{"formula": "diffusion of the Si vacancy along the coincidence interface of C54 TiSi2(001) with bcc Ta(110)", "case": "matched at 6:15 surface cells, rotated by 10.7°, Ta strained by 1.6% and 0.2%, with a the shortest axis and c the longest", "xc": "GGA-PBEsol", "remark": "the same calculation in r2SCAN missed its lab check; an idealized interface", "segregation energy referenced to the identical defect in bulk TiSi2 (negative values favor segregation) [eV]": -2.07}
{"formula": "diffusion of the Si self-interstitial along the coincidence interface of C54 TiSi2(001) with Ru(0001)", "case": "matched at 1:3 surface cells, rotated by 29.9°, Ru strained by 2% and 1.4%, with a the shortest axis and c the longest", "xc": "RPBE", "remark": "the same calculation in r2SCAN missed its lab check; an idealized interface", "segregation energy referenced to the identical defect in bulk TiSi2 (negative values favor segregation) [eV]": -0.37}
{"formula": "diffusion of the Si vacancy along the coherent interface of C54 TiSi2(001) with O-terminated α-quartz SiO2(0001)", "case": "1:1 surface cell match, 0.1° rotation, SiO2 strained by -2.9% and -3.4%, a < b < c setting", "xc": "RPBE", "remark": "the same calculation in r2SCAN missed its lab check; an idealized interface", "segregation energy referenced to the identical defect in bulk TiSi2 (negative values favor segregation) [eV]": -2.43}
{"formula": "diffusion of the Ti self-interstitial along the metastable form of the coincidence interface of C54 TiSi2(001) with N-terminated wurtzite AlN(000-1)", "case": "4:9 surface cell match, 0.1° rotation, AlN strained by 2.5% and 1.9%, a < b < c setting", "xc": "GGA-PBEsol", "remark": "the same calculation in r2SCAN missed its lab check; an idealized interface; the defect's lowest form includes an antisite, and might come apart; not relaxed in its magnetic state; the clean interface may be only metastable", "segregation energy referenced to the identical defect in bulk TiSi2 (negative values favor segregation) [eV]": -3.75}
{"formula": "diffusion of the Ti self-interstitial along the (011) twin boundary in C54 TiSi2", "case": "with a the shortest axis and c the longest", "xc": "RPBE", "remark": "not checked against measurements", "segregation energy referenced to the identical defect in bulk TiSi2 (negative values favor segregation) [eV]": -1.59}